Calculations on Ga2Al2P3As (space group Amm2) (+2.4% uniaxial strain along [010]) with GFN1-xTB (tight binding) yield a volume of 22 A^3/atom.

With r2SCAN, we obtain for hexagonal AgInSn2 (space group P-6m2, no. 187) (-3% axial strain in the [11-20] direction) a volume of 26 A^3/atom.

With PBEsol, we obtain for tetragonal ordered Cd0.6Hg0.4Se (space group I-4m2, no. 119) a volume of 29 A^3/atom.

With SevenNet-l3i5 (machine-learned potential), we obtain for monoclinic InAlO3 (space group Cm, no. 8) a volume of 12 A^3/atom.